Relaxed structures from a DFT study of an ordered monolayer of the phosphonic acid C11H25O4P (R-PO(OH)2 → RPO3H* + ½ H2, R = 11-hydroxyundecyl) on bare Ag(111)

They can include metastable forms, forms that only their symmetry keeps from distorting, and reference structures, such as a clean host or a free molecule. Many lattices were held, and may come from another functional. Learned potentials proposed many of the starting structures, and made any amorphous part.

A slab (12 Ag, 11 C, 24 H, 4 O and 1 P atoms), relaxed in rev-vdW-DF2 with the first 6 atoms held:
52
Lattice="-4.3238 2.4964 0 0 -4.9927 0 0 0 42" pbc="T T F"
Ag 0 -3.328 1
Ag -1.441 -0.832 1
Ag -2.882 1.664 1
Ag -2.883 -1.664 3.354
Ag 0 -1.664 3.354
Ag -1.441 0.832 3.354
Ag -4.318 -2.487 5.724
Ag -1.454 -2.514 5.744
Ag -2.894 0.005 5.734
Ag -1.498 -0.82 7.999
Ag -2.887 -3.311 8.134
Ag -0.012 -3.298 8.09
O -0.363 -0.908 9.948
O -3.86 -1.02 10.426
H -2.663 0.119 10.782
P -0.432 -4.671 10.86
O -1.957 0.84 10.887
H -1.143 -2.03 12.439
H -3.345 1.907 12.517
C -0.04 -0.17 12.554
C -1.031 -1.181 13.138
H -4.323 -1.749 13.168
H -2.031 -0.713 13.218
H -3.932 0.309 14.421
H -1.778 -3.499 14.491
C -0.592 -1.685 14.514
C -1.59 -2.641 15.165
H -0.423 -0.822 15.187
H -2.567 -2.13 15.275
H -0.154 -3.668 16.417
C -1.131 -3.157 16.529
H -2.315 0.025 16.516
H -0.942 -2.297 17.202
C -2.126 0.884 17.189
H -3.102 1.396 17.303
H -0.686 -0.143 18.437
H -2.835 -1.449 18.536
C -1.663 0.368 18.551
H -1.475 -3.766 19.224
C -2.658 -0.587 19.208
H -3.638 -0.082 19.312
H -3.337 -2.947 20.515
H -1.212 -1.575 20.482
C -2.206 -1.097 20.577
C -3.188 -2.09 21.196
H -4.175 -1.604 21.316
H -2.075 -0.239 21.263
H -1.708 -3.05 22.453
C -2.719 -2.618 22.545
O -3.542 1.305 23.047
H -2.663 -1.791 23.281
H -0.099 -0.829 23.256

A slab (12 Ag, 11 C, 24 H, 4 O and 1 P atoms), relaxed in rev-vdW-DF2 with the first 6 atoms held:
52
Lattice="-4.3238 2.4964 0 0 -4.9927 0 0 0 42" pbc="T T F"
Ag 0 -3.328 1
Ag -1.441 -0.832 1
Ag -2.882 1.664 1
Ag -2.883 -1.664 3.354
Ag 0 -1.664 3.354
Ag -1.441 0.832 3.354
Ag -4.32 -2.483 5.722
Ag -1.454 -2.51 5.746
Ag -2.895 0.009 5.735
Ag -1.496 -0.814 8.002
Ag -2.886 -3.303 8.13
Ag -0.011 -3.292 8.089
O -0.335 -0.886 9.945
O -3.835 -0.996 10.424
H -2.634 0.137 10.784
P -0.403 -4.649 10.859
O -1.929 0.857 10.893
H -1.107 -2.01 12.433
H -3.309 -3.065 12.508
C -0.004 -0.15 12.551
C -0.992 -1.164 13.136
H -4.285 -1.731 13.167
H -1.991 -0.697 13.223
H -3.888 0.317 14.408
H -1.735 -3.488 14.476
C -0.547 -1.676 14.507
C -1.544 -2.635 15.156
H -0.374 -0.817 15.184
H -2.52 -2.124 15.274
H -0.101 -3.669 16.392
C -1.077 -3.16 16.513
H -2.259 0.02 16.494
H -0.886 -2.306 17.191
C -2.067 0.875 17.172
H -3.043 1.384 17.295
H -0.617 -0.156 18.405
H -2.761 -1.468 18.512
C -1.594 0.351 18.528
H -1.403 -3.786 19.204
C -2.582 -0.609 19.187
H -3.563 -0.107 19.3
H -1.119 -1.593 20.442
H -3.229 -2.985 20.495
C -2.116 -1.123 20.549
C -3.082 -2.126 21.175
H -1.984 -0.267 21.237
H -4.073 -1.652 21.306
H -1.575 -3.068 22.414
C -2.59 -2.648 22.519
O -3.391 1.265 23.035
H -2.534 -1.819 23.252
H -4.276 1.616 23.251

A slab (12 Ag, 11 C, 24 H, 4 O and 1 P atoms), relaxed in rev-vdW-DF2 with the first 6 atoms held:
52
Lattice="-4.3238 2.4964 0 0 -4.9927 0 0 0 42" pbc="T T F"
Ag 0 -3.328 1
Ag -1.441 -0.832 1
Ag -2.882 1.664 1
Ag -2.883 -1.664 3.354
Ag 0 -1.664 3.354
Ag -1.441 0.832 3.354
Ag -4.305 -2.498 5.745
Ag -1.445 -2.508 5.734
Ag -2.897 0.002 5.724
Ag -1.433 -0.886 7.999
Ag -0.031 -3.351 8.086
Ag -2.905 1.654 8.135
O -1.937 0.137 9.946
O -0.092 -2.834 10.424
H -1.679 -2.37 10.778
O -2.656 -2.119 10.881
P -2.969 -0.539 10.857
H -0.575 0.02 12.423
H -2.883 1.135 12.515
C -2.736 0.043 12.551
C -1.361 -0.309 13.127
H -1.264 -1.409 13.205
H -3.547 -0.382 13.168
H -1.192 -3.569 14.413
H -3.294 -2.292 14.459
C -1.133 0.32 14.502
C -4.124 -2.563 15.139
H -1.959 0.033 15.182
H -4.075 1.327 15.244
H -3.949 -0.811 16.396
H -1.736 -2.026 16.471
C -3.897 -1.913 16.503
H -0.404 -4.682 17.182
C -2.568 -2.293 17.151
H -2.518 -3.394 17.267
H -2.396 -0.53 18.393
H -0.186 -1.734 18.476
C -2.344 -1.63 18.51
C -1.014 -2.008 19.158
H -3.176 -1.897 19.189
H -0.958 -3.109 19.268
H -0.87 -0.253 20.418
H -2.942 1.096 20.434
C -0.785 -1.352 20.52
C -3.75 0.797 21.126
H -1.585 -1.664 21.216
H -3.672 -0.299 21.252
H -3.65 -2.424 22.37
C -3.516 1.477 22.468
O -2.173 -3.687 22.959
H -2.044 0.362 23.172
H -4.252 1.116 23.214

A slab (28 Ag, 22 C, 48 H, 8 O and 2 P atoms), relaxed in rev-vdW-DF2 with the first 14 atoms held:
108
Lattice="-10.089 -2.4964 0 0 -4.9927 0 0 0 42" pbc="T T F"
Ag -7.206 -5.825 1
Ag -4.324 -5.825 1
Ag -8.648 -3.328 1
Ag -5.765 -3.328 1
Ag -2.882 -3.328 1
Ag 0 -3.328 1
Ag -1.441 -0.832 1
Ag -8.648 -6.657 3.354
Ag -7.206 -4.161 3.354
Ag -4.324 -4.161 3.354
Ag -1.441 -4.161 3.354
Ag -5.765 -1.664 3.354
Ag -2.883 -1.664 3.354
Ag 0 -1.664 3.354
Ag -8.673 -5.007 5.701
Ag -5.783 -5.009 5.747
Ag -2.908 -5.021 5.75
Ag -0.039 -5.002 5.699
Ag -7.232 -2.502 5.719
Ag -4.351 -2.514 5.724
Ag -1.471 -2.51 5.735
Ag -0.059 -3.366 8.039
Ag -8.668 -3.298 7.983
Ag -7.211 -5.808 8.078
Ag -4.336 -5.838 8.096
Ag -2.903 -3.356 8.09
Ag -5.803 -3.332 8.054
Ag -1.488 -0.869 8.123
O -8.63 -5.512 9.903
O -10.081 -3.392 9.98
O -6.04 -2.943 10.337
O -4.224 -1.093 10.445
H -3.898 -4.476 10.786
P -9.274 -4.425 10.793
O -3.593 -3.509 10.818
P -4.761 -2.413 11.002
H -7.359 -3.364 11.127
H -0.723 -3.573 11.419
O -8.164 -3.694 11.661
H -1.855 -1.32 11.89
C -0.245 -2.757 11.991
H -6.12 -5.351 12.46
H -9.665 -5.73 12.73
C -1.311 -1.89 12.665
C -5.051 -2.229 12.774
H -7.163 -6.71 12.872
C -6.189 -6.245 13.106
H -2.05 -2.576 13.116
H -5.245 -3.23 13.203
H -4.101 -1.87 13.204
H -0.096 -0.213 13.326
H -2.552 -4.651 13.628
C -0.813 -0.936 13.751
H -7.383 -4.065 14.259
C -1.987 -5.201 14.408
H -0.251 -1.502 14.519
C -6.145 -5.818 14.574
H -5.183 -5.302 14.768
H -2.691 -0.964 14.81
H -8.253 -5.454 14.911
C -7.296 -4.899 14.982
H -0.935 -3.457 15.159
H -6.141 -1.723 15.223
H -3.428 -3.064 15.401
C -1.616 -4.243 15.538
H -8.375 -2.604 16.083
C -2.848 -3.601 16.178
H -1.044 -4.79 16.312
C -7.126 -4.343 16.395
H -3.518 -4.402 16.548
H -6.164 -3.797 16.454
H -9.215 -3.969 16.826
C -8.256 -3.412 16.831
H -1.879 -1.829 16.969
H -7.041 -5.181 17.115
H -4.379 -1.517 17.179
C -2.537 -2.644 17.329
H -9.298 -6.068 17.879
C -3.797 -2.049 17.959
H -1.957 -3.18 18.103
C -8.032 -2.796 18.212
H -7.079 -2.232 18.21
H -4.45 -2.872 18.309
C -9.168 -6.862 18.641
H -0.033 -4.931 18.644
H -2.896 -5.246 18.767
H -5.419 -5.037 18.97
H -7.898 -3.596 18.965
C -3.524 -1.095 19.123
H -0.135 -2.012 19.603
C -4.812 -5.542 19.746
H -2.931 -1.613 19.9
C -8.958 -6.21 20.008
H -8.011 -5.638 19.998
H -5.419 -1.392 20.13
H -0.98 -3.336 20.41
C -0.021 -2.783 20.39
H -3.958 -3.7 20.514
H -8.823 -6.992 20.78
C -4.555 -4.554 20.877
O -5.771 -3.973 21.388
H -0.851 -0.447 21.355
H -3.981 -5.036 21.691
C -9.917 -4.585 21.733
H -8.927 -4.084 21.758
H -6.235 -4.657 21.906
O -0.877 -1.154 22.027
H -9.94 -5.318 22.556

A slab (28 Ag, 22 C, 48 H, 8 O and 2 P atoms), relaxed in rev-vdW-DF2 with the first 14 atoms held:
108
Lattice="-10.089 -2.4964 0 0 -4.9927 0 0 0 42" pbc="T T F"
Ag -7.206 -5.825 1
Ag -4.324 -5.825 1
Ag -8.648 -3.328 1
Ag -5.765 -3.328 1
Ag -2.882 -3.328 1
Ag 0 -3.328 1
Ag -1.441 -0.832 1
Ag -8.648 -6.657 3.354
Ag -7.206 -4.161 3.354
Ag -4.324 -4.161 3.354
Ag -1.441 -4.161 3.354
Ag -5.765 -1.664 3.354
Ag -2.883 -1.664 3.354
Ag 0 -1.664 3.354
Ag -8.661 -5.011 5.733
Ag -2.922 -5.012 5.716
Ag -7.23 -2.516 5.734
Ag -4.364 -2.488 5.731
Ag -1.458 -2.506 5.701
Ag -0.011 -0.014 5.706
Ag -5.785 -5.006 5.772
Ag -2.902 -3.309 7.97
Ag -1.446 -0.877 8.011
Ag -7.261 -5.858 8.091
Ag -8.695 -3.374 8.086
Ag -5.802 -3.352 8.085
Ag -0.03 -3.369 8.07
Ag -4.369 -5.825 8.154
O -1.391 -5.08 10.102
O -3.076 -3.231 10.329
O -7.545 -6.143 10.41
O -3.935 -5.632 10.429
O -5.738 -3.026 10.394
H -4.042 -2.977 10.492
H -7.916 -4.536 10.697
O -8.214 -3.568 10.66
P -2.734 -4.768 10.76
P -7.048 -2.488 10.964
H -1.279 -2.805 12.116
C -2.439 -4.595 12.534
H -0.305 -4.205 12.558
H -5.841 -5.501 12.689
C -1.24 -3.67 12.804
C -6.952 -2.37 12.77
H -3.362 -4.175 12.97
H -4.847 -1.915 13.028
H -2.293 -0.603 12.978
H -7.938 -1.996 13.104
H -6.843 -3.393 13.176
C -5.825 -1.454 13.263
H -0.077 -1.37 13.799
C -1.213 -3.161 14.244
H -9.182 -5.217 14.369
H -2.171 -2.645 14.461
C -0.058 -2.201 14.531
H -4.811 -4.301 14.626
C -5.923 -6.145 14.762
H -1.169 -4.014 14.949
H -6.906 -5.68 14.976
H -3.827 -5.699 15.069
C -4.809 -5.218 15.249
H -5.906 -2.098 15.339
H -9.061 -2.333 15.576
C -0.107 -1.643 15.953
H -1.077 -1.128 16.105
H -8.086 -3.689 16.153
C -9.06 -3.177 16.292
H -3.774 -2.985 16.446
C -4.906 -4.806 16.718
H -0.102 -2.483 16.675
H -5.881 -4.313 16.9
H -2.801 -4.364 16.96
C -3.775 -3.86 17.125
H -8.027 -5.816 17.396
H -4.895 -5.706 17.363
C -9.155 -2.64 17.72
H -0.041 -4.624 17.85
H -7.051 -2.183 17.959
C -8.029 -6.673 18.097
H -2.714 -1.561 18.201
H -9.17 -3.49 18.429
C -3.844 -3.365 18.57
H -4.814 -2.861 18.745
H -1.732 -2.92 18.753
C -2.702 -2.409 18.914
H -7.083 -4.29 19.177
H -3.824 -4.232 19.26
C -8.135 -6.155 19.533
H -9.133 -5.696 19.682
H -6.053 -5.61 19.766
C -7.048 -5.139 19.883
H -1.641 -5.046 19.887
H -8.074 -2.015 20.234
C -2.748 -1.864 20.342
H -3.724 -1.366 20.511
H -0.643 -1.395 20.486
C -1.613 -0.878 20.623
H -2.691 -2.7 21.063
C -7.184 -4.597 21.3
H -8.203 -4.202 21.457
H -5.386 -3.795 21.485
O -6.307 -3.484 21.562
H -7.023 -5.406 22.039
C -1.669 -5.273 22.022
H -9.914 -7.076 22.174
H -2.657 -4.815 22.203
O -0.724 -4.202 22.208
H -1.526 -1.068 22.786

A slab (28 Ag, 22 C, 48 H, 8 O and 2 P atoms), relaxed in rev-vdW-DF2 with the first 14 atoms held:
108
Lattice="-10.089 -2.4964 0 0 -4.9927 0 0 0 42" pbc="T T F"
Ag -7.206 -5.825 1
Ag -4.324 -5.825 1
Ag -8.648 -3.328 1
Ag -5.765 -3.328 1
Ag -2.882 -3.328 1
Ag 0 -3.328 1
Ag -1.441 -0.832 1
Ag -8.648 -6.657 3.354
Ag -7.206 -4.161 3.354
Ag -4.324 -4.161 3.354
Ag -1.441 -4.161 3.354
Ag -5.765 -1.664 3.354
Ag -2.883 -1.664 3.354
Ag 0 -1.664 3.354
Ag -8.678 -5.011 5.734
Ag -5.792 -4.989 5.737
Ag -2.903 -5.005 5.707
Ag -7.243 -2.524 5.731
Ag -4.367 -2.5 5.724
Ag -1.469 -2.502 5.705
Ag -0.017 -0.016 5.738
Ag -7.286 -5.825 8.021
Ag -4.317 -5.801 8.04
Ag -2.929 -3.326 8.045
Ag -8.697 -3.359 8.113
Ag -0.076 -3.375 8.057
Ag -5.791 -3.348 8.115
Ag -1.497 -0.855 8.065
O -6.57 -1.941 9.902
O -4.283 -5.77 10.271
O -8.759 -3.987 10.413
O -0.556 -3.261 10.37
O -1.128 -0.823 10.608
H -0.843 -4.841 10.671
P -5.658 -6.108 10.844
H -7.329 -4.539 10.864
P -0.03 -1.945 10.952
O -6.409 -4.761 11.237
H -4.222 -3.647 11.73
C -5.451 -1.98 12.418
C -4.24 -2.908 12.548
H -3.311 -2.316 12.452
H -8.987 -6.472 12.588
H -6.382 -2.55 12.578
C -10.07 -4.593 12.754
H -7.988 -5.101 13.068
H -0.985 -2.443 13.057
H -5.411 -6.191 13.197
C -8.978 -5.564 13.225
H -9.928 -3.589 13.192
H -3.115 -5.368 13.411
C -4.297 -3.616 13.903
H -5.259 -4.162 13.973
H -2.185 -4.053 14.131
C -3.153 -4.586 14.193
H -7.96 -2.794 14.434
C -9.119 -5.979 14.69
H -4.335 -2.856 14.708
H -0.009 -3.978 14.843
H -7.023 -6.404 15.001
C -7.995 -6.92 15.124
H -2.15 -2.033 15.229
H -9.129 -5.08 15.336
H -4.274 -5.739 15.64
C -3.297 -5.22 15.579
H -1.204 -0.694 15.884
C -2.185 -1.204 15.959
H -6.935 -4.223 16.204
H -3.346 -4.415 16.339
C -8.11 -2.441 16.557
H -9.078 -2.964 16.687
H -6.002 -2.854 16.812
C -6.968 -3.386 16.931
H -1.217 -3.594 17.085
H -8.132 -6.579 17.26
H -3.331 -2.284 17.444
C -2.352 -1.771 17.37
H -0.257 -2.233 17.672
C -1.239 -2.734 17.782
H -5.885 -5.718 17.932
H -2.4 -0.933 18.093
C -7.063 -3.952 18.347
H -8.025 -4.487 18.47
H -4.948 -4.36 18.56
C -5.909 -4.898 18.677
H -0.305 -0.125 18.931
H -7.093 -3.126 19.082
C -1.377 -3.249 19.216
H -2.37 -3.723 19.345
H -9.374 -6.265 19.466
C -0.276 -4.238 19.6
H -4.833 -2.284 19.615
H -1.347 -2.385 19.91
C -5.981 -5.495 20.083
H -6.946 -6.025 20.21
H -3.868 -5.923 20.246
C -4.83 -1.469 20.362
H -5.969 -4.682 20.83
C -0.395 -4.715 21.035
H -1.405 -5.139 21.216
O -9.471 -3.22 21.26
H -0.258 -3.861 21.727
H -3.023 -2.709 21.728
C -4.891 -2.082 21.754
H -5.855 -2.595 21.905
O -3.887 -3.097 21.96
H -9.438 -3.423 22.212
H -4.804 -1.289 22.522

A slab (28 Ag, 22 C, 48 H, 8 O and 2 P atoms), relaxed in rev-vdW-DF2 with the first 14 atoms held:
108
Lattice="-10.089 -2.4964 0 0 -4.9927 0 0 0 42" pbc="T T F"
Ag -7.206 -5.825 1
Ag -4.324 -5.825 1
Ag -8.648 -3.328 1
Ag -5.765 -3.328 1
Ag -2.882 -3.328 1
Ag 0 -3.328 1
Ag -1.441 -0.832 1
Ag -8.648 -6.657 3.354
Ag -7.206 -4.161 3.354
Ag -4.324 -4.161 3.354
Ag -1.441 -4.161 3.354
Ag -5.765 -1.664 3.354
Ag -2.883 -1.664 3.354
Ag 0 -1.664 3.354
Ag -8.689 -5 5.732
Ag -5.791 -5.021 5.683
Ag -7.238 -2.501 5.692
Ag -4.328 -2.509 5.716
Ag -0.038 -0.011 5.727
Ag -2.901 -4.995 5.756
Ag -1.478 -2.516 5.773
Ag -5.817 -3.328 7.943
Ag -7.261 -5.85 8.05
Ag -4.335 -5.881 8.048
Ag -8.67 -3.352 8.043
Ag -0.04 -3.332 8.094
Ag -1.48 -0.839 8.113
Ag -2.915 -3.344 8.177
O -5.636 -4.918 9.772
O -8.359 -2.817 10.31
O -3.534 -3.531 10.371
O -0.098 -3.492 10.468
O -0.727 -0.932 10.633
H -0.457 -1.91 10.701
P -4.913 -4.008 10.802
H -6.825 -2.818 10.795
P -9.669 -7.335 10.96
O -5.85 -2.741 11.067
H -3.598 -1.564 11.778
C -4.821 -4.86 12.392
H -5.771 -5.415 12.497
H -2.691 -5.227 12.491
C -3.63 -5.802 12.581
H -8.581 -4.331 12.659
C -9.474 -2.351 12.766
H -7.439 -3.039 13.006
H -9.175 -6.33 13.084
H -0.388 -5.031 13.19
H -4.813 -4.074 13.168
C -8.456 -3.399 13.242
H -2.534 -3.247 13.484
C -3.713 -1.489 13.948
H -4.678 -2.031 14.02
H -1.603 -1.92 14.181
C -2.571 -2.455 14.256
H -7.424 -5.568 14.484
H -3.755 -5.707 14.74
C -8.543 -3.731 14.732
H -9.528 -4.186 14.954
H -6.448 -4.191 14.996
C -7.426 -4.686 15.157
H -1.57 -4.887 15.304
H -8.493 -2.803 15.333
C -2.705 -3.073 15.648
H -3.682 -3.592 15.723
H -0.608 -3.542 15.928
C -1.59 -4.047 16.025
H -6.334 -1.959 16.253
H -2.746 -2.261 16.401
C -7.51 -5.17 16.603
H -8.475 -5.688 16.764
H -5.398 -5.575 16.84
C -6.361 -6.109 16.973
H -0.618 -1.438 17.162
H -7.516 -4.301 17.288
C -1.738 -4.599 17.443
H -2.718 -5.108 17.538
H -9.729 -2.571 17.715
C -0.623 -0.57 17.848
H -5.268 -3.44 17.98
H -1.772 -3.753 18.158
C -6.441 -1.671 18.394
H -7.402 -2.205 18.53
H -4.324 -2.08 18.594
C -5.286 -2.616 18.722
H -9.77 -5.436 19.008
H -6.464 -5.833 19.124
C -0.741 -1.065 19.29
H -1.734 -1.533 19.44
H -8.737 -4.088 19.515
H -4.209 -4.994 19.663
C -9.728 -4.551 19.669
H -0.696 -0.193 19.973
C -5.347 -3.207 20.13
H -6.312 -3.733 20.267
H -3.235 -3.64 20.277
C -4.196 -4.175 20.405
H -5.329 -2.39 20.874
C -9.827 -5.017 21.109
O -8.81 -6.015 21.328
H -0.745 -2.943 21.307
H -2.38 -5.418 21.757
C -4.245 -4.78 21.8
H -9.68 -4.157 21.793
H -5.21 -5.287 21.965
O -3.244 -0.807 22
H -8.768 -6.217 22.28
H -4.145 -3.984 22.564

A slab (28 Ag, 22 C, 48 H, 8 O and 2 P atoms), relaxed in rev-vdW-DF2 with the first 14 atoms held:
108
Lattice="-10.089 -2.4964 0 0 -4.9927 0 0 0 42" pbc="T T F"
Ag -7.206 -5.825 1
Ag -4.324 -5.825 1
Ag -8.648 -3.328 1
Ag -5.765 -3.328 1
Ag -2.882 -3.328 1
Ag 0 -3.328 1
Ag -1.441 -0.832 1
Ag -8.648 -6.657 3.354
Ag -7.206 -4.161 3.354
Ag -4.324 -4.161 3.354
Ag -1.441 -4.161 3.354
Ag -5.765 -1.664 3.354
Ag -2.883 -1.664 3.354
Ag 0 -1.664 3.354
Ag -8.682 -5.009 5.729
Ag -5.789 -5.008 5.701
Ag -7.245 -2.509 5.691
Ag -4.348 -2.499 5.727
Ag -1.476 -2.514 5.727
Ag -0.027 -0.028 5.745
Ag -2.908 -5.001 5.763
Ag -7.279 -5.87 8.017
Ag -5.779 -3.299 7.978
Ag -4.341 -5.8 8.106
Ag -8.702 -3.367 8.109
Ag -0.031 -3.357 8.077
Ag -2.934 -3.323 8.101
Ag -1.471 -0.843 8.084
O -5.837 -5.679 9.924
O -7.117 -3.451 9.923
O -1.19 -1.099 10.434
O -3.069 -2.89 10.462
O -0.6 -3.534 10.617
H -0.896 -4.507 10.67
P -6.403 -4.524 10.773
P -1.715 -2.42 10.998
H -4.452 -3.491 11.166
H -8.364 -5.653 11.373
O -5.254 -3.874 11.653
C -7.583 -5.154 11.976
H -8.064 -4.275 12.444
H -6.469 -1.935 12.541
C -1.715 -2.351 12.814
H -2.723 -4.278 12.876
C -7.034 -6.117 13.033
H -0.678 -2.57 13.126
H -1.931 -1.312 13.117
H -8.878 -2.241 13.188
H -3.731 -2.921 13.34
C -2.712 -3.33 13.446
H -6.32 -5.587 13.691
C -8.175 -6.708 13.867
H -8.759 -5.884 14.324
H -7.127 -3.495 14.532
H -3.622 -5.458 14.821
C -2.443 -3.649 14.915
H -1.451 -4.131 15.015
H -9.588 -3.773 15.048
C -7.726 -2.673 14.971
H -4.505 -4.054 15.424
C -3.525 -4.57 15.479
H -2.396 -2.715 15.507
H -7.046 -2.143 15.668
C -8.907 -3.253 15.752
H -9.501 -2.421 16.18
H -7.924 -5.053 16.449
H -4.448 -1.854 16.719
C -3.281 -5.04 16.913
C -8.509 -4.213 16.872
H -0.313 -2.77 16.941
H -2.302 -5.556 16.973
H -5.362 -5.456 17.312
C -4.386 -5.975 17.401
C -9.709 -4.766 17.645
H -3.209 -4.162 17.585
H -7.828 -3.695 17.576
H -0.191 -1.427 18.082
H -8.796 -6.613 18.296
H -5.346 -3.309 18.558
C -9.309 -5.742 18.75
C -4.226 -1.484 18.837
H -3.253 -2.003 18.949
H -1.165 -4.189 18.964
H -6.329 -1.915 19.012
C -5.368 -2.423 19.224
H -8.562 -5.265 19.412
H -4.2 -5.613 19.531
C -0.385 -3.741 19.61
H -9.617 -3.16 20.127
H -0.855 -2.88 20.122
H -6.404 -4.788 20.379
H -7.472 -3.382 20.497
C -10.002 -7.257 20.647
C -5.388 -2.892 20.68
C -6.564 -3.84 20.926
H -4.43 -3.39 20.934
H -1.886 -0.587 21.049
H -9.168 -6.83 21.233
H -5.473 -2.012 21.347
C -1.003 -5.203 21.602
H -1.322 -4.355 22.235
C -6.841 -4.157 22.392
O -0.46 -1.271 22.429
O -7.952 -5.051 22.547
H -8.787 -4.536 22.468
H -5.973 -4.664 22.848
H -7.014 -3.218 22.953
H -1.028 -1.396 23.21

A slab (16 Ag, 11 C, 24 H, 4 O and 1 P atoms), relaxed in rev-vdW-DF2 with the first 8 atoms held:
56
Lattice="-5.7651 0 0 0 -4.9927 0 0 0 42" pbc="T T F"
Ag -2.882 -3.328 1
Ag 0 -3.328 1
Ag -4.324 -0.832 1
Ag -1.441 -0.832 1
Ag -4.324 -4.161 3.354
Ag -1.441 -4.161 3.354
Ag -2.883 -1.664 3.354
Ag 0 -1.664 3.354
Ag -2.887 -4.981 5.73
Ag -0.012 -4.986 5.742
Ag -4.323 -2.473 5.726
Ag -1.443 -2.477 5.705
Ag -2.876 -3.347 8.016
Ag -5.755 -3.312 8.051
Ag -4.361 -0.797 8.077
Ag -1.436 -0.82 8.09
O -2.136 -2.323 9.986
O -3.998 -0.56 10.38
H -4.132 -3.93 10.853
P -3.284 -1.825 10.881
O -4.393 -2.969 11.031
H -1.706 -4.606 11.883
H -0.58 -0.95 12.12
C -2.646 -1.477 12.531
C -1.482 -0.473 12.544
H -2.348 -2.433 12.997
H -3.5 -1.09 13.115
H -0.172 -3.151 13.389
H -4.874 -4.491 13.793
C -1.22 -4.965 13.966
C -0.049 -3.991 14.1
H -2.14 -4.474 14.344
H -1.054 -0.839 14.637
H -4.628 -1.634 15.009
H -3.561 -2.981 15.417
C -5.671 -3.455 15.526
C -4.507 -2.483 15.709
H -0.85 -2.953 15.819
H -5.557 -4.305 16.228
H -3.319 -0.142 16.557
H -2.263 -1.478 17.019
C -4.375 -1.94 17.132
C -3.207 -0.965 17.289
H -5.319 -1.441 17.425
H -4.251 -2.784 17.838
H -2.001 -3.588 18.05
H -0.957 -4.933 18.558
C -3.067 -0.375 18.692
C -1.893 -4.393 18.799
H -4.01 -4.849 18.963
H -2.937 -1.188 19.429
H -5.668 -3.11 20.028
C -1.76 -3.762 20.178
O -0.773 -2.713 20.217
H -2.705 -3.271 20.47
H -1.54 -4.537 20.937

A slab (16 Ag, 11 C, 24 H, 4 O and 1 P atoms), relaxed in rev-vdW-DF2 with the first 8 atoms held:
56
Lattice="-5.7651 0 0 0 -4.9927 0 0 0 42" pbc="T T F"
Ag -2.882 -3.328 1
Ag 0 -3.328 1
Ag -4.324 -0.832 1
Ag -1.441 -0.832 1
Ag -4.324 -4.161 3.354
Ag -1.441 -4.161 3.354
Ag -2.883 -1.664 3.354
Ag 0 -1.664 3.354
Ag -2.875 -4.989 5.747
Ag -0.001 -4.983 5.737
Ag -4.328 -2.474 5.728
Ag -1.445 -2.479 5.707
Ag -0.011 -3.341 8.018
Ag -2.896 -3.308 8.053
Ag -4.287 -0.792 8.087
Ag -1.447 -0.818 8.104
O -0.724 -2.322 10.001
O -4.62 -0.567 10.396
H -4.494 -3.938 10.864
P -5.337 -1.831 10.895
O -4.233 -2.978 11.045
H -1.145 -4.609 11.918
H -2.273 -0.952 12.148
C -0.206 -1.485 12.549
C -1.368 -0.48 12.573
H -0.504 -2.442 13.013
H -5.114 -1.102 13.131
H -2.681 -3.169 13.43
H -3.74 -4.51 13.842
C -1.627 -4.981 14
C -2.798 -4.008 14.142
H -0.706 -4.491 14.377
H -1.79 -0.859 14.665
H -3.993 -1.662 15.049
H -5.045 -3.01 15.491
C -2.932 -3.473 15.568
C -4.097 -2.504 15.761
H -1.987 -2.968 15.852
H -3.039 -4.321 16.272
H -5.282 -0.155 16.62
H -0.555 -1.512 17.052
C -4.21 -1.947 17.18
C -5.388 -0.987 17.343
H -3.269 -1.42 17.437
H -4.299 -2.778 17.905
H -0.878 -3.647 18.108
H -1.917 -0.023 18.515
C -5.556 -0.411 18.75
C -1.005 -4.475 18.833
H -4.643 -4.852 19.046
H -5.659 -1.236 19.481
H -2.271 -2.295 19.637
C -1.254 -3.887 20.216
O -2.423 -3.047 20.241
H -0.361 -3.333 20.567
H -1.456 -4.685 20.948

A slab (16 Ag, 11 C, 24 H, 4 O and 1 P atoms), relaxed in rev-vdW-DF2 with the first 8 atoms held:
56
Lattice="-5.7651 0 0 0 -4.9927 0 0 0 42" pbc="T T F"
Ag -2.882 -3.328 1
Ag 0 -3.328 1
Ag -4.324 -0.832 1
Ag -1.441 -0.832 1
Ag -4.324 -4.161 3.354
Ag -1.441 -4.161 3.354
Ag -2.883 -1.664 3.354
Ag 0 -1.664 3.354
Ag -5.758 -4.968 5.72
Ag -2.873 -4.978 5.722
Ag -4.316 -2.482 5.733
Ag -1.442 -2.492 5.714
Ag -1.45 -0.785 7.991
Ag -5.757 -3.33 8.071
Ag -2.914 -3.332 8.095
Ag -4.309 -0.817 8.061
O -0.64 -1.826 9.896
O -2.486 -3.542 10.471
P -1.753 -2.259 10.874
H -2.588 -0.141 10.852
O -2.855 -1.109 10.998
H -5.188 -3.749 11.751
C -0.981 -2.405 12.496
H -0.433 -1.455 12.625
C -0.012 -3.581 12.673
H -0.598 -4.497 12.857
H -1.778 -2.428 13.259
H -3.396 -4.875 13.37
H -4.179 -2.46 13.574
C -4.826 -3.316 13.843
C -3.958 -4.505 14.25
H -4.609 -0.349 14.572
H -5.417 -2.987 14.722
H -1.589 -0.764 14.988
H -2.329 -3.329 15.062
C -2.989 -4.156 15.382
C -2.127 -0.333 15.855
H -3.565 -3.759 16.242
H -2.781 -1.14 16.24
H -0.436 -4.157 16.524
H -5.524 -1.588 16.572
C -1.111 -4.934 16.929
C -0.28 -1.122 17.432
H -1.634 -4.457 17.782
H -0.949 -1.902 17.843
H -4.338 -4.954 18.083
H -3.691 -2.412 18.084
C -5.01 -0.74 18.491
C -4.178 -1.937 18.956
H -4.848 -2.695 19.403
H -5.525 -0.282 19.359
H -2.424 -0.797 19.529
C -3.095 -1.56 19.958
O -2.232 -2.663 20.296
H -2.783 -3.372 20.678
H -3.552 -1.133 20.874
